Calculated properties

MoO$_3$ (space group P6$_3$/m) / r2SCAN+rVV10 / pressure coefficient of the mean refractive index: 21.01 10⁻³ per GPa / stress-optical constant C$_{max}$: 6.91 per TPa / max. AOFM for longitudinal acoustic waves: 16.2 10⁻¹⁵ s³/kg / maximum n⁷p²/(ρv) for Brillouin scattering: 262 10⁻⁹ m² s/kg
Na2TaNbO6 (space group R3) / r2SCAN+rVV10 / pressure coefficient of the mean refractive index: 3.87 10⁻³ per GPa / stress-optical constant C$_{max}$: 20.9 per TPa / max. AOFM for longitudinal acoustic waves: 5.76 10⁻¹⁵ s³/kg / maximum n⁷p²/(ρv) for Brillouin scattering: 481.4 10⁻⁹ m² s/kg